Computed values

According to DD-r2SCAN, a Hg substitutional on Ti in rutile TiO2 (M_tot = 0 μ_B at q = 0, M_tot = 1 μ_B at q = -1, metastable state at q = 0) (remark: one charge is never the lowest (negative U); depends on the cell's size; the host also self-traps holes; such barriers missed their lab check, and real ones can be far lower) has a classical capture barrier from the configuration-coordinate curves (hole capture at charge -1) of 0.00 eV and a Marcus capture barrier (hole capture at charge -1) of 0.00 eV.

At the DD-r2SCAN level, a defect pair of a Lu substitutional on Hf and a F substitutional on O in monoclinic HfO2 (3-fold Hf-coordinated O site, mean distance 2.08 Å, total magnetic moment 1 μB for q = +1 and 0 μB for q = 0) (remark: the host also self-traps holes; from an extrapolated curve; such barriers missed their lab check, and real ones can be far lower) shows a classical capture barrier from the configuration-coordinate curves (hole capture at charge 0) of 0.06 eV and a Marcus capture barrier (hole capture at charge 0) of 0.07 eV.

According to HSE06 hybrid DFT, Sb on Ga's site in CuAu-I ordered InGaAs2 in P-4m2 (net spin 0 μB at charge +2 and 1 μB at charge +1) (remark: such barriers missed their lab check, and real ones can be far lower) has a classical capture barrier from the configuration-coordinate curves (electron capture at charge +2) of 0.01 eV, a Marcus capture barrier (electron capture at charge +2) of 0.01 eV, a classical capture barrier from the configuration-coordinate curves (hole capture at charge +1) of 0.14 eV and a Marcus capture barrier (hole capture at charge +1) of 0.16 eV.

At the HISS level, a defect pair of a Ga-site vacancy and a Fe substitutional on Ga in hexagonal GaN (net magnetization 5 μB (q = -1), 6 μB (q = -2)) (remark: may be a broken-symmetry spin state; the spin is unsure; the carrier's state changes on the way, so the curve is extrapolated; from an extrapolated curve; such barriers missed their lab check, and real ones can be far lower) shows a classical capture barrier from the configuration-coordinate curves (electron capture at charge -1) of 0.72 eV.